Simulation summary

crystal & case & theory & remark & ΔV_rel (q = -2, EF = EV) [Å^3] & defect relaxation volume in charge state -2 at EF = E_CBM [Å^3] & strain derivative of the defect formation energy, dE_f/dε, for biaxial tension in the (001) plane, q = -2, EF at the VBM [meV/%] & strain derivative of the defect formation energy for uniaxial stress along [100] (tensile strain positive), charge state -2, EF at the VBM, minimum over defect orientations [meV/%] & max. dE_f/dε over orientations (uniaxial stress ∥ [100], tensile ε > 0, q = -2, EF = E_VBM) [meV/%] \\
\hline
zircon-type hafnium silicate & B atom occupying a Si lattice site adjacent to a La atom occupying a Hf lattice site (BSi–LaHf), most favourable atomic arrangement for each defect charge & r2SCAN meta-GGA & the pair may not be bound; not checked against measurements & 12.1 & 4.2 & -270 & -130 & -126 \\